{"compound": "germanium substituting for indium together with added hydrogen near the amorphous Al₂O₃/amorphous In₃GaZn₂O₈ interface", "system": "in the amorphous In₃GaZn₂O₈, 2.3 Å away from interface 1", "method": "HISS", "remark": "one site in one model; shallow levels aren't counted", "stable defect charge from VBM to CBM of amorphous In₃GaZn₂O₈ [e]": 2}